Computed values

When a sheet of In5SbSe9 is calculated with DFT (PBEsol) (remark: doubtful), the electron affinity is 5.1 eV.
When a two-dimensional crystal of Cd1 Mo1 O6 Te1 (+3% in-plane uniaxial strain perpendicular to the shortest lattice vector) is calculated with PBE0@PBE, the electron affinity is 3.9 eV.
When a sheet of GeS is calculated with PBE0@PBE, the electron affinity is 2.8 eV.
We ran PBE+SOC on a sheet of Zr2Se3S3 (remark: doubtful) and found that its electron affinity is 5.2 eV.
When a two-dimensional crystal of Ge1 S1 Se1 is calculated with PW91 (remark: doubtful), the electron affinity is 6.0 eV.
We ran DFT (r2SCAN) on a two-dimensional crystal of Bi2 Pb1 Te4 and found that its electron affinity is 4.3 eV.
We ran r2SCAN+rVV10 on a two-dimensional crystal of Br1 Cl3 Hf4 N4 (remark: doubtful) and found that its electron affinity is 3.9 eV.
When a sheet of Sb2Se3 is calculated with HSE06@PBE, the electron affinity is 4.6 eV.
We ran rSCAN on a two-dimensional crystal of S1 Se1 Zr1 (remark: doubtful) and found that its electron affinity is 5.1 eV.
We ran PW91 on a two-dimensional crystal of gallium telluride and found that its electron affinity is 4.0 eV.
We ran DFT (r2SCAN) on a two-dimensional crystal of aluminium iodide and found that its electron affinity is 3.6 eV.
When a sheet of In5GaTe4Se2 (+3% biaxial strain in its plane) is calculated with DFT (PBE), the electron affinity is 4.3 eV.